pristine (0001) facet of α-phase Al2O3, C atom (bonded to O and Co; one of 2 alike) of intact adsorbed CoCp(CO)2, 0.73 nm⁻² coverage
functional: PBEsol ΔSCF on r2SCAN+rVV10 geometries
remark: its lab check passed, but had no case like this; less sure, as electrons probably drifted into a level that the hole pulls down
C 1s BE (vs. E_vac of the adsorbate-free surface, one-point calibration to experiment): 293.27 eV

silanol-terminated SiO2 (α-cristobalite, (101) face) with 4.9 single ≡Si–OH sites per nm², C atom (in a molecule with no bond to the surface; bonded to O and 2 C; one of 2 alike) of intact adsorbed 2,2,6,6-tetramethyl-3,5-heptanedione (enol), 0.61 nm⁻² coverage
functional: r2SCAN ΔSCF on r2SCAN+rVV10 geometries
remark: its lab check passed, but had no case like this
C 1s BE (vs. E_vac of the adsorbate-free surface, one-point calibration to experiment): 292.71 eV

Ru(0001) slab with an ordered (2×2) overlayer of O adatoms in threefold hcp positions (¼ monolayer), C atom (in C9H9O3Ru; bonded to O and Ru) of the adsorbed product of the step Ru(dmbd)(CO)3 → C9H9O3Ru* + H* (Ru(dmbd)(CO)3 dissociates at a C-H bond of one of the diene's methyls; dmbd = 2,3-dimethylbutadiene), 0.99 nm⁻² coverage
functional: RPBE ΔSCF on r2SCAN+rVV10 geometries
remark: its lab check passed, but had no case like this; the product may have lower forms
binding energy E_b of the carbon 1s level with respect to the Fermi energy after calibration to one experimental line: 286.54 eV

gaseous 1-methoxy-2-methyl-2-propanol (Hmmp), C atom (bonded to 3 H and C; one of 2 alike), isolated molecule
functional: r2SCAN ΔSCF on r2SCAN+rVV10 geometries
C 1s core ionization energy (vacuum-level reference, calibrated using one measured peak): 290.30 eV
C 1s core-level shift with respect to C bound to 4 H atoms in gaseous CH4: -0.54 eV
ΔBE_initial(C 1s) vs. C bonded to 4 H in CH4(g): 0.12 eV
final-state component ΔE_final of the C 1s shift from C bonded to 4 H in CH4 gas: -0.66 eV

Ir(111), with a quarter layer of O in fcc hollows (2×2), C atom (in C2F3O2; bonded to 3 F and C) of reacted CF3COOH (split into C2F3O2 (on Ir) and H (on O)), coverage 0.98 per nm²
functional: RPBE ΔSCF on r2SCAN+rVV10 geometries
remark: its lab check passed, but had no case like this; other products may be lower
binding energy E_b of the carbon 1s level with respect to the Fermi energy after calibration to one experimental line: 291.58 eV

uncovered (111) face of copper, C atom (bonded to 3 H and Si; one of 3 alike) of intact adsorbed SiMe3(NMe2), 1.14 nm⁻² coverage
functional: r2SCAN ΔSCF on r2SCAN+rVV10 geometries
remark: its lab check passed, but had no case like this; the hole is probably overscreened in this small cell
binding energy E_b of the carbon 1s level with respect to the Fermi energy after calibration to one experimental line: 284.15 eV

hydroxylated monoclinic HfO2(-111), with 2.3 terminal OH and 2.3 bridging OH per nm², C atom (in C6H16HfN2; bonded to 2 H, N and C; C-N 1.45 Å, C-C 1.52 Å) of the adsorbed product of the step O-H* + O-Hf(NEtMe)3* → (O)2Hf(NEtMe)2* + HNEtMe (earlier: Hf(NEtMe)4 binds at O-H and loses NEtMe as HNEtMe), coverage 0.76 per nm²
functional: r2SCAN ΔSCF on r2SCAN+rVV10 geometries
remark: its lab check passed, but had no case like this; the product may have lower forms
C 1s BE (vs. E_vac of the adsorbate-free surface, one-point calibration to experiment): 290.72 eV

O-covered Mo(110) (0.50 ML, threefold sites, 2×1), C atom (bonded to H, C and N; one of 2 alike) of intact adsorbed 1,3-dimethylimidazol-2-ylidene, 0.89 nm⁻² coverage
functional: PBEsol ΔSCF on r2SCAN+rVV10 geometries
remark: its lab check passed, but had no case like this
binding energy E_b of the carbon 1s level with respect to the Fermi energy after calibration to one experimental line: 285.80 eV

F-terminated Si(100)-(2×1) (one F per dimer atom), C atom (in C7H5CoO2; bonded to H, 2 C and Co; one of 5 alike) of reacted CoCp(CO)2 (inserted into a surface Si-Si bond), 0.85 nm⁻² coverage
functional: HSE06 ΔSCF on r2SCAN+rVV10 geometries
remark: its lab check passed, but had no case like this; other products may be lower
C 1s BE (vs. E_vac of the adsorbate-free surface, one-point calibration to experiment): 290.55 eV

uncovered (110) face of tungsten, C atom (in CO; bonded to O, and to 3 W of the surface) of the adsorbed product of the step Ru(dmbd)(CO)3 → Ru(dmbd)(CO)2* + CO* (dmbd = 2,3-dimethylbutadiene), 0.88 nm⁻² coverage
functional: RPBE ΔSCF on r2SCAN+rVV10 geometries
remark: its lab check passed, but had no case like this; the product may have lower forms
binding energy E_b of the carbon 1s level with respect to the Fermi energy after calibration to one experimental line: 284.74 eV

Si3N4(0001) (β phase, NH2: 6.0 nm⁻², NH: 6.0 nm⁻²), C atom (in C10H14IrO4; bonded to O and 2 C; one of 4 alike) of the adsorbed product of the step N-H* + Ir(acac)3 → N-Ir(acac)2* + Hacac, 0.67 nm⁻² coverage
functional: PBEsol ΔSCF on r2SCAN+rVV10 geometries
remark: its lab check passed, but had no case like this; the product may have lower forms; less sure, as electrons probably drifted into a level that the hole pulls down
C 1s BE (vs. E_vac of the adsorbate-free surface, one-point calibration to experiment): 290.53 eV

(111)-oriented CoSi2 with a bare surface ending in the atomic planes Si, Co, Si, C atom (bonded to O and Co; C-O 1.14 Å, C-Co 1.80 Å; one of 2 alike) of intact adsorbed Co(CO)3(NO), 0.91 nm⁻² coverage
functional: r2SCAN ΔSCF on r2SCAN+rVV10 geometries
remark: its lab check passed, but had no case like this; at best metastable, as a reacted form is lower
binding energy E_b of the carbon 1s level with respect to the Fermi energy after calibration to one experimental line: 286.28 eV

bare amorphous InGaZnO4 substrate, C atom (bonded to 3 C and Ru; one of 2 alike) of intact adsorbed Ru(EtCp)2, 0.86 nm⁻² coverage
functional: r2SCAN ΔSCF on r2SCAN+rVV10 geometries
remark: its lab check passed, but had no case like this; one small patch, and a learned potential made the glass; a bond of the surface opens
C 1s BE (vs. E_vac of the adsorbate-free surface, one-point calibration to experiment): 291.35 eV

uncovered (111) face of rhodium, C atom (in C2H5Zn; bonded to 3 H and C) of reacted ZnEt2 (split into C2H5Zn (on Rh) and C2H5 (on Rh)), 1.01 nm⁻² coverage
functional: PBEsol ΔSCF on r2SCAN+rVV10 geometries
remark: its lab check passed, but had no case like this; other products may be lower; the hole is probably overscreened in this small cell; a charge-transfer final state, so the main line may lie higher
binding energy E_b of the carbon 1s level with respect to the Fermi energy after calibration to one experimental line: 284.28 eV

hydroxyl-terminated beta-Ga2O3 (010) surface carrying 5.8 OH/nm² at terminal sites and 5.8 OH/nm² at bridging sites, C atom (in C6H6N; bonded to N and 2 C) of the adsorbed product of the step OH* + aniline → NHPh* + H2O, 0.73 nm⁻² coverage
functional: PBEsol ΔSCF on r2SCAN+rVV10 geometries
remark: its lab check passed, but had no case like this; the product may have lower forms
C 1s BE (vs. E_vac of the adsorbate-free surface, one-point calibration to experiment): 290.04 eV

surface-hydroxylated m-ZrO2(-111) (4.5 OH_br/nm²), C atom (in C6H18N3O3Zr; bonded to 2 H, N and O) of the adsorbed product of the step O-Zr(NMe2)3* + O3 → O-Zr(NMe2)2(NMeCH2-OOOH)* (earlier: Zr(NMe2)4 binds at O-H and loses NMe2 as HNMe2), 0.75 nm⁻² coverage
functional: HSE06 ΔSCF on r2SCAN+rVV10 geometries
remark: its lab check passed, but had no case like this; the product may have lower forms
C 1s BE (vs. E_vac of the adsorbate-free surface, one-point calibration to experiment): 291.91 eV